Computed values

W3NbS8 (space group Pmm2), in the NbW3Se8 lattice
functional: DFT-LDA
electronic DOS in a window of about ±0.4 eV centered on the Fermi energy: 0.264 states/eV per atom